Computed values

We ran r2SCAN meta-GGA on the (10$\bar{1}$1) surface of HfFe$_6$Ge$_6$ in P6/mmm, No. 191 and found that its surface energy is 1.42 J/m2.
When the (110) surface of Pr$_3$In$_2$Sn$_3$ in Cmcm, No. 63 is calculated with r2SCAN meta-GGA, the surface energy is 0.87 J/m2.